- Ni3Ge2 in Cmcm, #63: r²SCAN magnetic moment 0.00 μB per atom
- CdSiN2 in I-42d, #122: r²SCAN formation energy per atom -0.72 eV per atom
- Sn2Ra3Te6 in R-3c, #167: HSE06 calculated energy band gap 1.57 eV
- TiTl4S4 in P21/c, #14: r²SCAN+rVV10 magnetic moment 0.00 μB per atom
- Hg7MoAs6P6O in P1, #1, (111)-oriented surface: r²SCAN+rVV10 (remark: may be polar) surface formation energy 0.32 J/m2
- SnMg2Se4 in Cmmm, #65, Ag(i): r²SCAN+rVV10 (remark: in a cell of 14 atoms) effective volume of one added silver atom 10.7 Å^3
- clinopyroxene CrNaGe2O6: r²SCAN+U density ρ 4.59 g/cm^3, energy relative to competing phases -6 meV per atom
- DyZnAsO in P4/nmm, interstitial H: r²SCAN, against HSE06's band edges (remark: 4f levels left out) defect donor level below the conduction band edge 1.15 eV, min(ET − EV, EC − ET) for the deepest defect level 0.61 eV, acceptor CTL w.r.t. VBM 0.61 eV, ΔE_form(H_i, q = +1) at the VBM 1.45 eV
- Si3O11P2 in P-3c1, #165, (0001)-oriented surface: r²SCAN+rVV10 surface formation energy 1.47 J/m2
- TaSbO4 in Pnna, #52: r²SCAN bulk modulus 101 GPa
- TaHfSi in I4/mmm, #139, (112)-oriented surface: r²SCAN surface formation energy 2.21 J/m2
- GaZnCuSrS4 in I-4, #82, P(S): the study of a defect (r²SCAN, along one configuration coordinate) Huang-Rhys factor of the defect 12.1, width of the acceptor-related luminescence band at room temperature 0.27 eV